DFT results

1. Mo(100)|ZnO|MnO|CaO: VASP (PBE+U) φ 1.51 eV, ordering energy E_ord 35.7 meV, in-plane stress of the film -9.37 N/m, ideal work of separation 3.09 J/m²
2. Mo(100)|MnO|MnO|MgO at −0.3% strain: our DFT code (r2SCAN) φ 2.99 eV, ordering energy E_ord -66.9 meV, in-plane stress of the film 4.57 N/m, ideal work of separation 3.48 J/m²